With PBEsol, we obtain for N at the (10-12)[1-210] symmetric tilt grain boundary of hcp Ru (area per solute atom of 0.69 nm²) (remark: the same calculation in r2SCAN missed its lab check) an impurity segregation energy at the preferred site with respect to an interstitial position in bulk Ru (negative = exothermic) of -1.06 eV.